iron ditelluride (space group Pa-3) by r2SCAN (remark: the magnetic order is undecided) -> largest atomic moment 3.20 μB, magnetisation 0.00 T, size of the spin polarisation at Fermi level 0.00 %